First-principles data

We ran r2SCAN meta-GGA on the InPt$_4$Sc$_3$ (10$\bar{1}$0) surface (#166) (4.0 Å film) and found that its WF is 3.5 eV.